First-principles data

compound, case, theory, remark, stable charge with the Fermi level at the VBM of Si [e], stable charge with the Fermi level at the CBM of Si [e]
H_i near the interfaces of the ZrO2/SiO2/Si(001) stack, "0.7 Å into the amorphous SiO2 from interface 2, the first interface of SiO2 with ZrO2, bonded to 1 O at charge +1, bonded to 2 Zr at charge -1", HSE06, one site in one model; shallow levels aren't counted; its depth differs with its charge, 1, -1
Sb on Si's site near the interface of SiO2 on Si(001) (model 3), "1.2 Å into the amorphous SiO2 from interface 2, at a site bonded to 4 O", r²SCAN, one site in one model; shallow levels aren't counted; includes a wider rearrangement of the stack, 1, -1
V_O + N near the Si4O5N2/Si(001) interface, 0.3 Å into the amorphous Si4O5N2 from interface 1, HSE06, one site in one model; shallow levels aren't counted, 1, -1
interstitial H near the interface of HfO2/SiO2 on Si(001), "0.5 Å into the amorphous SiO2 from interface 4, the lower (001) face of Si against SiO2, bonded to 1 O at charge +1, bonded to 1 Si at charge -1", HISS, one site in one model; shallow levels aren't counted; its depth differs with its charge, 1, -1
P on Si's site with added H near the interface of Al2O3 on Si(001), "3.2 Å into the Si from interface 1, the upper (001) face of Si against Al2O3", HISS, one site in one model; shallow levels aren't counted; the passivant doesn't stay bonded at the defect, 2, 0.00